Calculated properties

formula, space group, system, functional, theoretical bandgap [eV]
ordered Ta₀.₂₅Nb₀.₇₅Pd₂, "C2/m, monoclinic", -, revTPSS, 0.0
Al₇AsInN₅P₂, "Pm, monoclinic", +1% uniaxial deformation along [010], evGW@r2SCAN, 0.9
Zr-Au-Ga-Al compound Zr₂Au₂GaAl, "P6̄m2, hexagonal", -, HSE, 0.0
MoSbBi, I4/mmm, +0.5% biaxial strain in the (001) plane, HSE06+D3(BJ), 0.0
Au-Al compound Au₃Al, "Immm, orthorhombic", -, GGA-PBEsol, 0.0
ordered Ga₀.₃₇₅Al₀.₆₂₅Sb, "R3m, rhombohedral", -, HSE, 1.1
As₂La₃Sb, "Immm, orthorhombic", -, WC, 0.0
GePSe, P-1, -, HSE06+D3(BJ), 1.0
Ga4N2PAs, I-4, -, PBE0, 2.6
phosphorus(III) oxide, "Fdd2, orthorhombic", -, MVS, 4.7
tantalum niobium germanide (TaNbGe), "I4mm, tetragonal", -, HSE, 0.0
Rb2KAu3Bi2, R-3m, at 2 GPa, HSE, 1.3